First-principles data

Y3Ni4Ge4 (Immm) was studied in r2SCAN, where its zz component of the Ni electric-field-gradient tensor in its principal axis system equals -3.31 ×10²¹ V/m², its asymmetry parameter of the electric field gradient at Ni equals 0.41, its absolute value of the nuclear quadrupole coupling constant of nickel equals 13.0 MHz and its frequency of the uppermost Ni NQR line equals 6.67 MHz.

CsPuSbO6 (No. 74) was studied in r2SCAN, where its cell volume per atom equals 16.9 A^3/atom.

Within r2SCAN, Sc2PdS (No. 63) is found to have a real dielectric function ε_1(633 nm) of -1.6 and an imaginary part of the dielectric function at 633 nm of 12.

ScZr2Ru4Al (No. 166) was studied in r2SCAN, where its G-modulus equals 81.3 GPa, its modulus of elasticity equals 213 GPa, its Poisson's ratio σ equals 0.31, its calculated density equals 8.53 g/cc, its incompressibility K equals 187 GPa and its A_U equals 0.28.